First-principles data

With GGA-PBE, we obtain for an ultrathin sheet of ZrSn2S6 an electron affinity χ of 5.64 eV.
Calculations on the (11-20) surface of AuGaAl (R-3m) (8.5 Å film) with GGA-PBE yield an electron work function of 4.52 eV.
With WC, we obtain for hafnium-site vanadium in ordered Hf0.2Zr0.8O2 (I4/m) (substituted fraction x = 1/4) a net spin magnetic moment per cell of 1 Bohr magnetons and a largest local magnetic moment (spin contribution) of 1.061 Bohr magnetons.
With PBE+D3(BJ), we obtain for an ultrathin sheet of AlVTe4 (P2/m) (1-layer-thick film) a ΔHf of -0.11 eV atom⁻¹.
Calculations on Al2AsP (P4/mmm) with GFN1-xTB (tight binding) yield a V/N of 16.7 Å3/atom.
With AM05, we obtain for NiCuAl (Imm2) (remark: doubtful: it includes the strain energy of another functional's geometry) a ΔHf of -0.33 eV atom⁻¹.
With GGA-PBE, we obtain for R8 Si (R-3) an a-axis length of 9.454 Å, a c-axis length of 5.669 Å, a calculated density of 2.551 g cm⁻³, an average nearest-neighbor distance of 2.370 Å and a minimum interatomic distance excluding H atoms of 2.366 Å. In the lab, Si (diamond type, Fd-3m) shows a density of 2.33 g/cm³.
With LDA, we obtain for the (110) surface of InZrCN (P4/mmm) (4.6 Å film) (remark: doubtful: it includes the strain energy of another functional's geometry) a γ_surf of 1.07 J/m².
With r²SCAN, we obtain for the neutral hydrogen interstitial (H(i)) in spinel MgGa2O4 (Fd-3m) (28-atom supercell, referenced to the pure elements) (remark: doubtful: it includes the strain energy of another functional's geometry) a formation energy E_f of 3.72 eV.
Calculations on a NbPt2(0 1 0) slab (Immm) (slab thickness = 6.0 Å) with GGA-PBEsol yield an electron work function of 4.26 eV.
With RPBE, we obtain for TiTaNbC3 (P3m1) a density of states N(E) averaged over approximately EF ± 0.4 eV of 0.333 states/eV per atom.
With HSE06@PBE, we obtain for a ZnSeO4(0 0 1) slab (P2/c) (slab thickness = 7.2 Å) (remark: doubtful: the cells may differ in a second way, such as a distortion that only some of them made, so their differences needn't come from the stated change) a calculated direct band gap of 4.351 eV.
Calculations on an InBAsBi(11-20) slab (R3m) (slab thickness = 6.2 Å) with GGA-PBE yield a γ_surf of 0.40 J/m².
With GGA-PBEsol, we obtain for a TiIrSi(0 1 0) slab (Pnma) (slab thickness = 7.7 Å) an average nearest-neighbor distance of 2.397 Å, a film thickness (nucleus to nucleus) of 6.266 Å and a shortest interatomic contact of 2.292 Å.
With GGA-PBE, we obtain for a (10-11)-cut slab of NaNbO3 (≈9 Å thick, O → Se substitution at the outermost O sites) an electron affinity χ of 3.75 eV.
With GGA-PBE, we obtain for C15 ScNi2 a density of states N(E) averaged over approximately EF ± 0.4 eV of 0.837 states/eV per atom.